Computed values

aqueous-phase scission of the titanium–oxygen bond in Ti(OH)₃-OTi(OH)₃ (a molecular model for TiO₂) by HF, 3 additional explicit water molecules, 1 M etchant, pathway in which the metal first binds the incoming group by ωB97M-V/SMD//B3LYP-D4 (remark: this method missed its lab check; the metal has fewer neighbors than in many solids, so may react far more easily than its film; the metal may hold too few waters; ωB97M-V's barriers on metals are below measured ones; forms with a further bridge, which can be much lower, were left out) -> gas-phase electronic part of the Gibbs energy barrier at 25 °C 96.9 kJ/mol, continuum solvation part of the Gibbs energy barrier at 25 °C -48.2 kJ/mol, zero-point part of the Gibbs energy barrier at 25 °C -3.4 kJ/mol, thermal enthalpy part of the Gibbs energy barrier at 25 °C -4.6 kJ/mol, entropic (-TΔS) part of the Gibbs energy barrier at 25 °C 7.5 kJ/mol
gas-phase ion-pair formation e⁻ + SiMeI → SiI⁺ + CH3⁻ + e⁻ by r2SCAN-D4//ωB97X-D3(BJ) (remark: not checked against measurements) -> thermochemical threshold energy at 0 K 10.25 eV
amorphous multicomponent oxide with In, Ga and Zn cations in a mole ratio of 5:1:3, Zn atom (bonded to 4 O; to 5 O without the defect; 3.71 Å from the defect) at interstitial H (charge -1; as H on metal; nearest metals In at 1.8 Å, Zn at 1.9 Å, In at 2.3 Å, Ga at 2.5 Å and Zn at 3.4 Å) by r2SCAN (remark: such values missed their lab check; a learned potential made the glass; usually not the lowest form at this charge) -> quadrupole coupling C_Q of ⁶⁷Zn -27.0 MHz, field-gradient asymmetry η 0.56
fcc Rh(100) with 14.7 nm⁻² of O, randomly deposited and then annealed, mean over 2 configurations, 116 Å² surface unit cell by r2SCAN -> mean Rh-O bond length between added atoms and the substrate 1.96 Å
reaction SiC* → C* + Si* on Si-terminated PtSi(011) (axes b < a < c) by RPBE//rev-vdW-DF2 -> activation barrier from the adsorbed reactant 1.11 eV
the gas-phase reaction Ru(dmap)3 + H2O → Ru(OH)(dmap)2 + Hdmap, dmap: 1-dimethylamino-2-propoxo by ωB97M(2)//PBE0-D3(BJ) (remark: not checked against measurements) -> reaction enthalpy at 298 K 39.7 kJ/mol
gaseous SOF3⁻, singlet, anion of: trifluorooxosulfur by ωB97X-D3(BJ) -> S-O distance 1.440 Å, shortest S-F distance (center to ligand) 1.627 Å, longest S-F distance (center to ligand) 1.813 Å, smallest F-S-F angle 86 degrees, largest F-S-F angle 166 degrees, smallest F-S-O angle 96 degrees
Al in Fm-3m, in compression along [100], other stresses relaxed by r2SCAN -> transverse strain (along [010], at 0.8% compressive strain) 0.3 %, transverse strain (along [010], at 2% compressive strain) 0.7 %, transverse strain (along [010], at 4% compressive strain) 1.4 %, transverse strain (along [010], at 6% compressive strain) 2.3 %, transverse strain (along [010], at 8% compressive strain) 3.3 %, transverse strain (along [010], at 10% compressive strain) 4.3 %
a-HfO₂ with a surface OH coverage of 6.7 per nm², tetrakis(dimethylamido)titanium adsorbed, slab cell with a surface area of 1.19 nm² by HSE06-D3(BJ)//r2SCAN+rVV10 (remark: not checked against measurements; includes a rearrangement of the surface; one patch of a glass that a learned potential made) -> molecular adsorption energy (negative if bound) -1.68 eV
reaction IrO(cod)* → Ir(cod)* + O* on Ir(111), cod: 1,5-cyclooctadiene by r2SCAN+rVV10//rev-vdW-DF2 (remark: this method puts whole depositions too far uphill) -> reaction energy (each species adsorbed separately) -0.28 eV
O-terminated TiN(111) (1 ML of O on the sites of the next N layer, with H on one third of the O atoms), Si atom (in C3H9Si; bonded to 3 C, and to O of the surface) of the adsorbed product of the step O-H* + SiMe3(NMe2) → O-SiMe3* + HNMe2, surface concentration Γ = 1.08 nm⁻² by PBEsol ΔSCF on r2SCAN+rVV10 geometries (remark: its lab check passed, but had no case like this; an idealized termination; the product may have lower forms; the hole is probably overscreened in this small cell) -> core-level Si 2p3/2 binding energy (from the Fermi level, calibrated to one measured line) 101.11 eV
cleavage of the HfF₃(C₂H₄)–F bond in gas-phase HfF₄(C₂H₄) by PBE0-D3(BJ)//ωB97X-D3(BJ) (remark: not checked against measurements) -> bond dissociation energy at 0 K 5.81 eV
amorphous multicomponent oxide with In, Ga and Zn cations in a mole ratio of 4:2:3, O atom (bonded to 1 In and 3 Zn at 1.93 to 2.32 Å), quenched sample no. 4, free of defects by r2SCAN (remark: such values missed their lab check; a learned potential made the glass) -> quadrupole coupling C_Q of ¹⁷O 3.09 MHz, field-gradient asymmetry η 0.87
AlBrI₂(ads) → AlI₂(ads) + Br(ads) on Al-terminated Al₃Ti(110) by rev-vdW-DF2 (remark: this method puts whole depositions too far uphill) -> reaction energy (each species adsorbed separately) 0.05 eV
aqueous Si-Ge scission with OH⁻ as the etching species (SiH(SiH₃)₂-GeH₃ cluster for SiGe), 3 added explicit waters, c(etchant) = 1 mol/L, along the associative path by ωB97M-V/C-PCM//B3LYP-D4 (remark: this method missed its lab check; ωB97M-V's barriers for Ge and SiGe are far above those from measured etch rates) -> Gibbs energy barrier at 25 °C (largest rise from the reactants or any minimum reached first) 50.5 kJ/mol, log10 of the Eyring rate per bond in s⁻¹ (25 °C, 1 mol/L of etchant) 4.0
Al2O3 on Ge(001), Al atom (bonded to 4 O at 1.74 to 1.79 Å; 4.9 Å into the amorphous Al2O3 from the interface) in a stack by HSE06 ΔSCF (remark: atoms' shifts narrowly missed their lab check; one small model of the interface; the frozen core made Al's shifts 12% off in test molecules) -> core-level Al 2p binding-energy shift (relative to the mean line inside the amorphous Al2O3) -0.02 eV